{"compound": "stannite copper zinc germanium selenide", "system": "Ga substitutional on Cu (GaCu), 1 out of 8", "method": "DFT-PBEsol", "substitutional energy [eV]": 0.5}
{"compound": "Y6Ge2Se3S", "space_group": "No. 2", "system": "neutral Y vacancy defect (VY) (next to 3 Ge and 3 Se), calculated in a cell of 36 atoms", "method": "DFT-PBEsol", "DOS near EF (about ±0.4 eV) [states/eV per atom]": 0.303}
{"compound": "alpha-SnS", "space_group": "Pnma", "system": "Cd substituting for Sn, 1 in 16", "method": "r²SCAN+rVV10", "calculated max. energy gap near EF [eV]": 0.820, "calculated HOMO-LUMO energy gap ΔEHL [eV]": 0.820, "measured": "undoped SnS (orthorhombic, Pnma): band gap = 1.1 eV (approximate)"}
{"compound": "HfVO4", "space_group": "P21/c", "method": "DFT-HSE06", "remark": "doubtful: it includes the strain energy of another functional's geometry", "E_form [eV atom⁻¹]": -3.0}
{"compound": "AgAuSc", "space_group": "No. 107", "method": "DFT-PBEsol", "elastic constant C13 [GPa]": 86.31, "elastic constant C33 [GPa]": 217.5, "elastic constant C44 [GPa]": 59.65, "ν (Hill average)": 0.325}
{"compound": "alpha-lead dioxide", "space_group": "No. 60", "system": "Al substitutional on Pb (AlPb), 1 out of 8", "method": "DFT-r2SCAN", "net μ_spin per cell [μB]": 1.074, "largest atomic spin magnetic moment [μB]": 0.477}
{"compound": "2H-CuAlO2", "space_group": "P63/mmc", "system": "(10-10) surface, 4.9 Å film", "method": "r²SCAN+D3(BJ)", "calculated bandgap [eV]": 1.7}
{"compound": "Al2Ti3", "space_group": "No. 166", "system": "neutral Ti vacancy defect (VTi) (next to 6 Al and 8 Ti), calculated in a cell of 35 atoms", "method": "DFT-r2SCAN", "average outward breathing displacement of the defect's nearest neighbours [Å]": -0.092, "maximum host-atom displacement [Å]": 0.280}
{"compound": "Sc4Ru2PdGa", "space_group": "R-3m", "method": "WC", "remark": "doubtful: it includes the strain energy of another functional's geometry", "E_form [eV atom⁻¹]": -0.7}
{"compound": "Zr5Ga3", "space_group": "P63/mcm", "system": "Al substituting for Ga, 16.7% Al", "method": "DFT (LDA)", "DOS near EF (about ±0.4 eV) [states/eV per atom]": 1.045}
{"compound": "AlAg", "space_group": "No. 147", "method": "DFT-r2SCAN", "DOS near EF (about ±0.4 eV) [states/eV per atom]": 0.199}
{"compound": "(11-20) Co2VSi3 surface", "space_group": "No. 160", "system": "5.6 Å slab", "method": "HISS", "remark": "doubtful: it includes the strain energy of another functional's geometry", "surface energy per unit area [J/m2]": 2.4}
{"compound": "InY4S2", "space_group": "No. 11", "system": "Sn substitutional on In (SnIn), 1 out of 4", "method": "PET-MAD-S 1.6 (machine-learned potential)", "substitutional energy [eV]": -0.5}
{"compound": "NbPO5 (niobium oxyphosphate)", "space_group": "No. 129", "system": "vanadium substitutional on Nb, 1 out of 4", "method": "DSH", "calculated max. energy gap near EF [eV]": 4.652, "calculated HOMO-LUMO energy gap ΔEHL [eV]": 4.652}
{"compound": "Cr2Ti", "space_group": "No. 227", "method": "SOGGA11", "DOS near EF (about ±0.4 eV) [states/eV per atom]": 0.671}
{"compound": "Ta2ZnN4", "space_group": "No. 141", "system": "Li substitutional on Zn (LiZn), 1 out of 4", "method": "DFT-PBEsol", "remark": "doubtful", "net μ_spin per cell [μB]": 0.000, "largest atomic spin magnetic moment [μB]": 0.000}